Ga2InPAs2 [P3m1], substitutional Cd impurity at the In site, substituted fraction x = 1/4
functional: PBE
substitution energy E_sub: 0.55 eV

ordered MoS0.25Se0.75Te [P3m1], substitutional Sb impurity at the Te site (site 4 of 4), substituted fraction x = 1/12
functional: r²SCAN+rVV10
substitution energy E_sub: 1.15 eV

In3GaSe3S [P3m1], Hg substituting for Ga, under -1.6% of biaxial strain in the (0001) plane (on the ordered crystal's own axes), 1 in 4
functional: PBE+D3
remark: doubtful: it includes the strain energy of another functional's geometry
substitution energy E_sub: 1.22 eV

AlGaO3, substitutional Sn impurity at the Ga site in a sheet, substituted fraction x = 1/7
functional: r²SCAN+rVV10
remark: doubtful: it includes the strain energy of another functional's geometry
substitution energy E_sub: 3.42 eV

potassium bromide (KBr) [R-3m], substitutional Se impurity at the Br site, -2.4% biaxial strain in the (111) plane, 1/16 doping
functional: PBE
substitution energy E_sub: 3.00 eV

ordered Hf0.5Zr0.5S1.5Te0.5 [P3m1], substitutional vanadium impurity at the Hf site, substituted fraction x = 1/4
functional: PBE+D3(BJ)
substitution energy E_sub: 3.13 eV

RuBr3 [P63/mcm], I substituting for Br, 1 in 18
functional: rev-vdW-DF2
substitution energy E_sub: 0.27 eV

ordered AlP0.75Sb0.25 [P1], substitutional Ge impurity at the P site (site 2 of 3), substituted fraction x = 1/12
functional: SevenNet-0 (machine-learned potential)
substitution energy E_sub: 1.28 eV